Simulation summary

[r2SCAN] Y6Ge3SeS2 (space group C2/m): ε″ (interband, 3 eV) = 8.1, ε″ (interband, 5 eV) = 7.3
[r2SCAN] Zn17Th2 (space group R-3m): reflectivity at 450 nm = 68 %, reflectivity at 550 nm = 69 %, reflectivity at 633 nm = 66 %, reflectivity at 650 nm = 66 %